Calculated properties

C<sub>12</sub>H<sub>12</sub>Cl<sub>2</sub>N<sub>2</sub>O<sub>3</sub> [P-1, #2] by r2SCAN+rVV10 -> n(C 2p) per atom summed over filled states 2.6, barycentre of the filled part of the C 2p band referenced to the valence band edge E<sub>v</sub> -5.24 eV, n(H 1s) per atom summed over filled states 0.7, barycentre of the filled part of the H 1s band referenced to the valence band edge E<sub>v</sub> -5.71 eV, n(O 2p) per atom summed over filled states 4.5, barycentre of the filled part of the O 2p band referenced to the valence band edge E<sub>v</sub> -4.02 eV
CsKCaF<sub>4</sub> [I4mm, #107] by r²SCAN -> valence-band separation E<sub>v1</sub> − E<sub>v2</sub> 0.00 eV
NbRhTe<sub>2</sub> [P2<sub>1</sub>/c, #14] by r2SCAN+rVV10 -> rhodium electric field gradient (V<sub>zz</sub>) 6.87 ×10²¹ V/m², asymmetry parameter of the electric field gradient at Rh 0.30, niobium electric field gradient (V<sub>zz</sub>) 9.60 ×10²¹ V/m², asymmetry parameter of the electric field gradient at Nb 0.66, magnitude of e²qQ/h at the Nb site 74.3 MHz, max. NQR freq. (Nb) 11.9 MHz
Ti<sub>2</sub>RhAl [F-43m, #216] by r²SCAN -> formation energy from the elements -0.66 eV/atom